## B<sub>2</sub>CO (#31)
AFQMC on cohesion (with the RPA's size correction) results
cohesive energy from auxiliary-field quantum Monte Carlo: 6.61 eV/atom
relative correlation contribution to the cohesive energy: 27 %

## ScSe2 (C2/m)
AFQMC on cohesion (with the RPA's size correction) results
cohesive energy from auxiliary-field quantum Monte Carlo: 4.60 eV/atom
relative correlation contribution to the cohesive energy: 38 %